Computed values

compound, symmetry, method, result
SrPdAl5, P4/mmm, r2SCAN, 4d-projected electron count per Pd site in the occupied bands 9.3; barycentre of the filled part of the Pd 4d band referenced to the Fermi energy -4.60 eV; 3p-projected electron count per Al site in the occupied bands 2.2; barycentre of the filled part of the Al 3p band referenced to the Fermi energy -2.98 eV
Pt2NiGe, I4/mcm, r2SCAN, 5d-projected electron count per Pt site in the occupied bands 9.0; barycentre of the filled part of the Pt 5d band referenced to the Fermi energy -3.98 eV; 3d-projected electron count per Ni site in the occupied bands 8.9; barycentre of the filled part of the Ni 3d band referenced to the Fermi energy -1.62 eV; 4s-projected electron count per Ge site in the occupied bands 1.5; barycentre of the filled part of the Ge 4s band referenced to the Fermi energy -9.64 eV
LiCu2F5, Cmcm, r2SCAN+U, 3d-projected electron count per Cu site in the occupied bands 9.1; centroid of the occupied Cu 3d PDOS (E_VBM = 0) -2.74 eV; 2p-projected electron count per F site in the occupied bands 5.7; centroid of the occupied F 2p PDOS (E_VBM = 0) -2.90 eV
AgCr2PaO8, I-4m2, r2SCAN, 4d-projected electron count per Ag site in the occupied bands 9.8; centroid of the occupied Ag 4d PDOS (E_VBM = 0) -2.18 eV; 3d-projected electron count per Cr site in the occupied bands 3.9; centroid of the occupied Cr 3d PDOS (E_VBM = 0) -4.95 eV; 6d-projected electron count per Pa site in the occupied bands 1.6; centroid of the occupied Pa 6d PDOS (E_VBM = 0) -5.20 eV
LaOS, Cmce, r2SCAN, 3p-projected electron count per S site in the occupied bands 4.3; centroid of the occupied S 3p PDOS (E_VBM = 0) -3.20 eV
Cs3SnS3, C2/c, r2SCAN+rVV10, 5p-projected electron count per Cs site in the occupied bands 6.0; centroid of the occupied Cs 5p PDOS (E_VBM = 0) -8.19 eV; 5s-projected electron count per Sn site in the occupied bands 1.2; centroid of the occupied Sn 5s PDOS (E_VBM = 0) -7.55 eV; 5p-projected electron count per Sn site in the occupied bands 2.2; 3p-projected electron count per S site in the occupied bands 5.0
C30H22Co2N4O10, P-1, r2SCAN+rVV10, 2p-projected electron count per N site in the occupied bands 3.4; centroid of the occupied N 2p PDOS (E_VBM = 0) -5.18 eV; 1s-projected electron count per H site in the occupied bands 0.6; centroid of the occupied H 1s PDOS (E_VBM = 0) -6.87 eV; 3d-projected electron count per Co site in the occupied bands 7.2; centroid of the occupied Co 3d PDOS (E_VBM = 0) -1.99 eV
Mn2TiGe, Fm-3m, r2SCAN, 4p-projected electron count per Ge site in the occupied bands 3.4; barycentre of the filled part of the Ge 4p band referenced to the Fermi energy -3.96 eV
LaV2Ge2, I4/mmm, r2SCAN, 4s-projected electron count per Ge site in the occupied bands 1.3; barycentre of the filled part of the Ge 4s band referenced to the Fermi energy -8.77 eV; 4p-projected electron count per Ge site in the occupied bands 3.1; barycentre of the filled part of the Ge 4p band referenced to the Fermi energy -2.66 eV
MgNi2TeO6, P21/c, r2SCAN+U, 2p-projected electron count per O site in the occupied bands 5.2; centroid of the occupied O 2p PDOS (E_VBM = 0) -2.83 eV
CsCaRhF6, Imma, r2SCAN, 5p-projected electron count per Cs site in the occupied bands 6.0; centroid of the occupied Cs 5p PDOS (E_VBM = 0) -7.11 eV; 4d-projected electron count per Rh site in the occupied bands 7.0; centroid of the occupied Rh 4d PDOS (E_VBM = 0) -2.01 eV; 2p-projected electron count per F site in the occupied bands 5.7; centroid of the occupied F 2p PDOS (E_VBM = 0) -4.02 eV
Zr6TaRh5, Immm, r2SCAN, 4d-projected electron count per Zr site in the occupied bands 2.9; barycentre of the filled part of the Zr 4d band referenced to the Fermi energy -2.66 eV; 5d-projected electron count per Ta site in the occupied bands 4.3; barycentre of the filled part of the Ta 5d band referenced to the Fermi energy -1.43 eV; 4d-projected electron count per Rh site in the occupied bands 8.3; barycentre of the filled part of the Rh 4d band referenced to the Fermi energy -3.18 eV
CaHAsO4·2H2O, Cc, r2SCAN+rVV10, 1s-projected electron count per H site in the occupied bands 0.4; centroid of the occupied H 1s PDOS (E_VBM = 0) -6.17 eV; 4s-projected electron count per As site in the occupied bands 0.5; centroid of the occupied As 4s PDOS (E_VBM = 0) -7.97 eV; 4p-projected electron count per As site in the occupied bands 1.2; centroid of the occupied As 4p PDOS (E_VBM = 0) -4.09 eV
Ir2InSi, P2/m, r2SCAN, 5d-projected electron count per Ir site in the occupied bands 8.1; barycentre of the filled part of the Ir 5d band referenced to the Fermi energy -3.45 eV; 5s-projected electron count per In site in the occupied bands 1.0; barycentre of the filled part of the In 5s band referenced to the Fermi energy -6.98 eV; 5p-projected electron count per In site in the occupied bands 2.1; barycentre of the filled part of the In 5p band referenced to the Fermi energy -4.56 eV
C17H14NOP, P-1, r2SCAN+rVV10, 2p-projected electron count per O site in the occupied bands 4.7; centroid of the occupied O 2p PDOS (E_VBM = 0) -3.11 eV; 2p-projected electron count per N site in the occupied bands 3.6; centroid of the occupied N 2p PDOS (E_VBM = 0) -6.42 eV
praseodymium oxide bromide, P4/nmm, r2SCAN, 5d-projected electron count per Pr site in the occupied bands 1.3; centroid of the occupied Pr 5d PDOS (E_VBM = 0) -2.05 eV; 2p-projected electron count per O site in the occupied bands 4.8; centroid of the occupied O 2p PDOS (E_VBM = 0) -1.45 eV; 4p-projected electron count per Br site in the occupied bands 5.4; centroid of the occupied Br 4p PDOS (E_VBM = 0) -1.44 eV